DFT results

Within r²SCAN ΔSCF on r²SCAN+rVV10 geometries, a surface Al atom (bonded to 5 O, and to N of the adsorbate; 2.0 Å below the adsorbate-free surface's top heavy atom) beside intact adsorbed aniline on amorphous Al$_2$O$_3$ surface with OH at an areal density of 7.2 nm⁻² (surface concentration Γ = 0.90 nm⁻²) (remark: one small patch, and a learned potential made the glass; the surface is metastable, as it has a lower form; its calibration, in a metal, may not carry over) is found to have a BE(Al 2p3/2) relative to E$_{vac}$ of the surface prior to adsorption (single-line experimental calibration) of 79.76 eV. A surface Al atom (bonded to 6 Ni and 2 Al, and to Cl of the adsorbate; 0.2 Å above the adsorbate-free surface's top heavy atom) beside intact adsorbed AlMe2Cl on clean (110)-oriented NiAl surface (surface concentration Γ = 1.08 nm⁻²) was studied in PBEsol ΔSCF on r²SCAN+rVV10 geometries (remark: its lab check passed, but had no case like this; its calibration, in a metal, may not carry over), where its aluminum 2p3/2 electron binding energy below the Fermi level after calibration against a single experimental peak equals 72.90 eV. A surface Al atom (bonded to 3 N, and to Cl of the adsorbate; 1.7 Å below the adsorbate-free surface's top heavy atom; one of 2 alike) beside intact adsorbed HfCl4 on AlN(0001) with 75% F coverage relative to the top-layer Al sites (surface concentration Γ = 1.00 nm⁻²) was studied in r²SCAN ΔSCF on r²SCAN+rVV10 geometries (remark: its lab check passed, but had no case like this; the slab has an unscreened polarization field; the slab's own field lowers the top's lines by roughly 0.55 eV against the substrate's; its calibration, in a metal, may not carry over; a bond of the surface opens), where its BE(Al 2p3/2) relative to E$_{vac}$ of the surface prior to adsorption (single-line experimental calibration) equals 80.36 eV. A surface Al atom (bonded to 6 Ru and 2 Al, and to O of the adsorbate; 0.1 Å above the adsorbate-free surface's top heavy atom) beside intact adsorbed AlMe2(OiPr) on clean (110)-oriented RuAl surface (surface concentration Γ = 1.00 nm⁻²) was studied in PBEsol ΔSCF on r²SCAN+rVV10 geometries (remark: its lab check passed, but had no case like this; its calibration, in a metal, may not carry over; at best metastable, as a reacted form is lower), where its aluminum 2p3/2 electron binding energy below the Fermi level after calibration against a single experimental peak equals 72.34 eV. Within r²SCAN ΔSCF on r²SCAN+rVV10 geometries, an Al atom (in C2H6AlO; bonded to O and C, and to 2 O of the surface) of the adsorbed product of the step O-AlEt2* + H2O → O-AlEt(OH)* + C2H6 (earlier: AlEt3 monomer binds at O-H and loses Et as C2H6) on α-cristobalite SiO2(101) with 4.9 single silanols per nm² (coverage 0.61 per nm²) (remark: its lab check passed, but had no case like this; its calibration, in a metal, may not carry over; the product may have lower forms) is found to have a BE(Al 2p3/2) relative to E$_{vac}$ of the surface prior to adsorption (single-line experimental calibration) of 79.53 eV. A surface Al atom (bonded to 6 Al, and to N of the adsorbate; 0.3 Å above the adsorbate-free surface's top heavy atom) beside intact adsorbed NH3 on bare (111)-oriented aluminum surface (surface concentration Γ = 0.91 nm⁻²) was studied in r²SCAN ΔSCF on r²SCAN+rVV10 geometries (remark: its lab check passed, but had no case like this), where its aluminum 2p3/2 electron binding energy below the Fermi level after calibration against a single experimental peak equals 73.11 eV, its Al 2p3/2 binding energy shift relative to the substrate peak equals 0.46 eV, its Al 2p3/2 core-level shift excluding final-state screening, relative to the same line of the substrate equals 0.44 eV and its ΔBE_final(Al 2p3/2) vs. substrate peak equals 0.02 eV.